{"compound": "Zr3S3SeTe2", "space_group": "P31m", "method": "r2SCAN+D3(BJ)-ATM", "average volume per atom [A^3/atom]": 26.4}
{"compound": "rocksalt indium monotelluride", "method": "DFT-PBEsol", "electronic density of states near the Fermi level (within about 0.2 eV) [states/eV per atom]": 0.469, "average electron speed at the Fermi level [10⁵ m/s]": 9.913}
{"compound": "In3TiAl2Sb6", "space_group": "Pmm2", "method": "DFT-PBEsol", "density [g/cm3]": 5.083, "average nearest-neighbor distance [Å]": 2.714, "lattice parameter a [Å]": 4.477, "lattice parameter b [Å]": 13.59, "lattice parameter c [Å]": 6.320, "⟨d⟩ from the Ti site to its 4 NNs [Å]": 2.703}
{"compound": "dititanium oxide", "space_group": "Cmcm", "method": "GFN1-xTB (tight binding)", "average volume per atom [A^3/atom]": 12.7}
{"compound": "AuAlSe2", "space_group": "P4_2/m", "method": "vdW-DF2", "remark": "without LO-TO splitting", "highest optical phonon frequency at Γ [cm-1]": 389}
{"compound": "NiCd", "space_group": "Pnma", "method": "DFT-HSE06", "minimum optical phonon frequency ω_min at the Γ point (imaginary modes negative) [cm-1]": 50.63}
{"compound": "Nb3MoS8", "space_group": "R3m", "method": "rVV10", "remark": "doubtful: the cell and its end members may not have kept one structure", "energy of mixing ΔE_mix (reference states: MoS2 and NbS2, both in space group R3m) [meV atom⁻¹]": 4.899}
{"compound": "Zr2VGa3", "space_group": "R-3m", "method": "PBEsol+DMFT", "maximum PM-phase persistent d-shell moment [μB]": 0.872, "maximum short-time (τ = 0) d-shell moment [μB]": 2.096, "QP mass enhancement": 1.514}
{"compound": "La6IrO12", "space_group": "R-3", "method": "DFT-PBEsol", "shear modulus (VRH average) [GPa]": 52.23, "polycrystalline Young's modulus (Hill) [GPa]": 138.4, "elastic stiffness constant C11 [GPa]": 200.8, "elastic stiffness constant C12 [GPa]": 105.2, "elastic stiffness constant C13 [GPa]": 90.59, "elastic stiffness constant C33 [GPa]": 210.5}
{"compound": "SrCaO2", "space_group": "I4_1/amd", "system": "-1.5% uniaxial strain along [110]", "method": "HSEsol", "calculated lowest direct band-gap energy E_dir [eV]": 4.904}
{"compound": "Ti3VCN3", "space_group": "P4mm", "method": "DFT-HSE06", "E_f [eV per atom]": -1.46}
{"compound": "Zr3ScAg4Ga4", "space_group": "C2/m", "method": "PET-OMat-S (machine-learned potential)", "bulk modulus [GPa]": 94}
{"compound": "Ti2Ta5W", "space_group": "C2", "method": "SevenNet-l3i5 (machine-learned potential)", "bulk modulus [GPa]": 181}
{"compound": "Ga4AlN3Sb2", "space_group": "R3m", "method": "DFT-PBEsol", "remark": "without LO-TO splitting", "highest optical phonon frequency at Γ [cm-1]": 728}
{"compound": "silver metaborate", "space_group": "I-42d", "method": "rev-vdW-DF2", "bulk modulus [GPa]": 200}
{"compound": "AcAg2BS4", "space_group": "I222", "method": "DFT-HSE06", "remark": "doubtful", "average volume per atom [A^3/atom]": 20.1}
{"compound": "Sc2InYN4", "space_group": "Cm", "method": "mBEEF", "me* [mₑ]": 0.45}
{"compound": "La4Fe2Zn2BC", "space_group": "I4/mmm", "method": "MACE-MPA-0 (machine-learned potential)", "average volume per atom [A^3/atom]": 21.3}
{"compound": "RuNi2Cu", "space_group": "P-6m2", "system": "-0.75% uniaxial strain along [1-100]", "method": "HISS", "calculated bandgap energy [eV]": 0.00}
{"compound": "W2Te3Se", "space_group": "Cm", "method": "r2SCAN+rVV10", "average volume per atom [A^3/atom]": 24.5}
{"compound": "Sr2NiCuSb2", "space_group": "P-6m2", "system": "-2.4% biaxial strain in the (0001) plane", "method": "HISS+SOC", "average volume per atom [A^3/atom]": 24.8}
{"compound": "PbPtO4", "space_group": "P2/m", "system": "on the lattice of SnPtO4", "method": "r2SCAN-L", "calculated lowest direct band-gap energy E_dir [eV]": 0.882}
{"compound": "AgCuZnSiTe4", "space_group": "I-4", "method": "PET-OMAD-S (machine-learned potential)", "remark": "without LO-TO splitting", "highest optical phonon frequency at Γ [cm-1]": 335}
{"compound": "Cs2IrClBr5", "space_group": "I4mm", "method": "DFT-PBEsol", "elastic stiffness constant C13 [GPa]": 9.12, "elastic stiffness constant C33 [GPa]": 17.07, "elastic stiffness constant C44 [GPa]": 7.73, "maximum local spin moment [μB]": 0.520, "Voigt-Reuss-Hill Poisson ratio ν_VRH": 0.285, "polycrystalline longitudinal sound velocity [km s⁻¹]": 1.949}